Computed values

crystal; space group; case; method; surface energy [J/m²]
(100)-oriented TiNiCu2 surface; P4/nmm; 9.2 Å film; PBEsol; 2.4